Calculations on TiAl31Bi16Sb16 [C2] with r2SCAN+rVV10 (remark: the magnetic order is undecided) yield a largest atomic moment of 0.94 μB and a magnetisation of 0.01 T.
Calculations on Pt7Ge [Fm-3m] with PBEsol yield a shear modulus of 57 GPa and a Young's modulus of 158 GPa.
With r²SCAN, we obtain for RbBaTaS4 [Pnma] a volume of 30.0 Å³/atom.
Calculations on Li3FeCr2O6 [C2/m] with r2SCAN+U yield a largest atomic moment of 3.97 μB, a magnetisation of 0.00 T and a lead of parallel spins over the best other order of -44 meV per magnetic atom.
Calculations on a (100)-oriented surface of perovskite dysprosium orthochromite (on: anion) with r2SCAN+U yield an adsorption energy of H on an anion of -0.39 eV.
Calculations on MnFe4In [P-1] with r²SCAN yield a net magnetic moment of 2.41 μB/atom.
Calculations on Y6UO12 [R-3] with r²SCAN yield a net magnetic moment of 0.00 μB/atom.
Calculations on a neutral missing indium atom (v(In)) in AgInSnS4 [Imma] (In-rich conditions) with r²SCAN yield a formation energy of 4.51 eV.